ωB97M-V/SMD//B3LYP-D4 run on the aqueous cleavage of the Si-Si bond of SiF3-SiH3 (a cluster model of silicon) by OH⁻ with N(CH3)4⁺, 3 further explicit waters, etchant at 1 mol/L, its parts already together, associative path (remark: this method missed its lab check; no saddle was found, so a constrained structure stands in for it) finished: electronic energy of the first transition state relative to the separated reactants (Si-O forms and H transfer) = -22.6 kJ/mol
ωB97M-V/SMD//B3LYP-D4 run on aqueous-phase oxidation of GeH2(SiH3)-SiH3 (a model cluster for SiGe) with H2O2 at the Ge-Si bond, 4 further explicit waters, etchant at 1 mol/L, multistep oxidation (remark: this method missed its lab check; no saddle was found, so a constrained structure stands in for it) finished: electronic energy of the first transition state relative to the separated reactants (Si-O forms) = 48.5 kJ/mol
ωB97M-V/SMD//B3LYP-D4 run on aqueous cleavage of the Ge-Ge bond of GeH3-GeH3 (a cluster model of germanium) by F⁻ with NH4⁺, 3 further explicit waters, etchant at 1 mol/L, its parts already together, direct path with no adduct (remark: this method missed its lab check; no saddle was found, so a constrained structure stands in for it) finished: electronic energy of the first transition state relative to the separated reactants (Ge-F forms and Ge-Ge breaks) = 92.4 kJ/mol, electronic energy of the second transition state relative to the separated reactants (Ge-O forms) = 93.3 kJ/mol
ωB97M-V/SMD//B3LYP-D4 run on the aqueous cleavage of the Si-N bond of SiF3-N(SiH3)2 (a cluster model of silicon nitride) by F⁻, 6 further explicit waters, etchant at 1 mol/L, associative path (remark: this method missed its lab check; no saddle was found, so a constrained structure stands in for it) finished: electronic energy of the first transition state relative to the separated reactants (Si-F forms) = -29.6 kJ/mol